First-principles data

Formula & Symmetry & Method & RPA exfoliation energy [meV/Å²] \\
\hline
lithium dihydrogen arsenate (LiH$_2$AsO$_4$) & C2/m & the RPA on parting layers (on PBEsol's orbitals, with r2SCAN+D4's spacing and relaxation) & 44.4 \\
LiZn2O2(OH) & Cmc21 & the RPA on parting layers (on PBEsol's orbitals, with r2SCAN+D4's spacing and relaxation) & 19.5 \\
SnLiP & R3m & the RPA on parting layers (on PBEsol's orbitals, with r2SCAN+rVV10's spacing and relaxation) & 48.3 \\
NbRbOBr$_4$ & C2 & the RPA on parting layers (on PBEsol's orbitals, with r2SCAN+rVV10's spacing and relaxation) & 10.8 \\
TaN2H & R3m & the RPA on parting layers (on PBEsol's orbitals, with r2SCAN+rVV10's spacing and relaxation) & 35.3 \\
CdS2O6F2 & P-3 & the RPA on parting layers (on PBEsol's orbitals, with r2SCAN+D4's spacing and relaxation) & 6.8 \\
LiSnN & P63mc & the RPA on parting layers (on PBEsol's orbitals, with r2SCAN+rVV10's spacing and relaxation) & 60.9 \\
PbVO$_4$H & P-1 & the RPA on parting layers (on PBEsol's orbitals, with r2SCAN+rVV10's spacing and relaxation) & 24.5 \\
CuAl$_2$O$_4$H & Pmn2$_1$ & the RPA on parting layers (on PBEsol's orbitals, with r2SCAN+D4's spacing and relaxation) & 85.6 \\